Calculated properties

Crystal; Case; Theory; Remark; Result
C_Ga near the Si₃N₄/GaN polar-face interfaces; 0.5 Å into the GaN from interface 1, the Ga face, (0001), of GaN against Si3N4; HISS; "one site in one model; one charge is only metastable; includes a wider rearrangement of the stack; the same calculation in HSE06 missed its lab check"; "-1/-2 CTL relative to the GaN VBM 4.37 eV; -1/-3 CTL relative to the GaN VBM 4.44 eV; -2/-3 CTL relative to the GaN VBM 4.51 eV"
H interstitial near the HfO₂/GaN(0001) interface; 2.4 Å into the GaN from interface 2, the N face, (000-1), of GaN against HfO2, bonded to 1 N at charge +1, bonded to 3 Ga at charge -1; TASK; "one site in one model; one charge is only metastable; its depth differs with its charge; the same calculation in HSE06 missed its lab check"; +1/0 CTL relative to the GaN VBM 5.15 eV
oxygen on the nitrogen site near the Al₂O₃/GaN(0001) interface; 1.1 Å into the GaN from interface 2, the N face, (000-1), of GaN against Al2O3, at a site bonded to 1 Al + 3 Ga; TASK; "one site in one model; one charge is only metastable; the same calculation in HSE06 missed its lab check"; +1/-1 CTL relative to the GaN VBM 3.67 eV
Ga-site vacancy close to the Al₂SiO₅/GaN(0001) interface; 4.1 Å into the GaN from interface 2, the N face, (000-1), of GaN against Al2SiO5, at a site bonded to 4 N; HSE06; "one site in one model; the defect moves or rebonds away from this site; not converged with the cell's size; this method missed its lab check"; "+3/+2 CTL relative to the GaN VBM 1.04 eV; (+3/+2) charge transition level below the CBM of GaN 2.17 eV; defect level (+3/+2) above E_V of a-Al₂SiO₅ 1.99 eV; energy from the +3/+2 transition level up to the amorphous Al₂SiO₅ CBM 3.72 eV; +2/0 CTL relative to the GaN VBM 1.16 eV; (+2/0) charge transition level below the CBM of GaN 2.05 eV"
H interstitial near the SiO₂/GaN(1-100) interface; 5.3 Å into the GaN from interface 1, bonded to 1 N at charge +1, bonded to 3 Ga at charge -1; HSE06; "one site in one model; a metastable level; this method missed its lab check"; "0/-1 CTL relative to the GaN VBM 1.92 eV; (0/-1) charge transition level below the CBM of GaN 1.29 eV; defect level (0/-1) above E_V of a-SiO₂ 2.81 eV; energy from the 0/-1 transition level up to the amorphous SiO₂ CBM 4.66 eV"
near-interface V_Ga, fully strained (pseudomorphic) Al₀.₂₅Ga₀.₇₅N on GaN(0001); 6.2 Å into the GaN from interface 1, the Ga face, (0001), of GaN against Al0.25Ga0.75N, at a site bonded to 4 N; HSE06; "one site in one model; a metastable level; the defect moves or rebonds away from this site; a broken-symmetry spin state; this method missed its lab check"; "+2/+1 CTL relative to the GaN VBM 0.97 eV; (+2/+1) charge transition level below the CBM of GaN 2.25 eV; +2/+1 CTL relative to the Al₀.₂₅Ga₀.₇₅N VBM 1.24 eV; (+2/+1) charge transition level below the CBM of Al₀.₂₅Ga₀.₇₅N 2.48 eV"
vacant N site close to the coherent, pseudomorphic Al₀.₅Ga₀.₅N/GaN(0001) interface; 3.5 Å into the Al0.5Ga0.5N from interface 1, the Ga face, (0001), of GaN against Al0.5Ga0.5N, at a site bonded to 2 Al + 2 Ga; TASK; "one site in one model; one charge is only metastable; the same calculation in HSE06 missed its lab check"; "+2/+1 CTL relative to the GaN VBM -0.01 eV; 0/-1 CTL relative to the GaN VBM 3.23 eV"